Computed values

InGaZnO4 (amorphous), O atom (neighbours Ga at 1.84 Å (which has 4 O), Ga at 1.95 Å (5 O), In at 2.12 Å (6 O)), lower-energy rearrangement of defect-free quenched sample 7, with a broadening of 1 eV, photon energies calibrated to the peak measured for ZnO; r2SCAN with half a core hole (remark: not checked against measurements; a learned potential made the glass); maximum cross-section σ_max of the 1st of 3 O K-edge absorption peaks 1.02 Mb; σ_abs at O K-edge peak 2 of 3 0.94 Mb; absolute height of the 3rd of 3 oxygen K-edge absorption peaks 0.83 Mb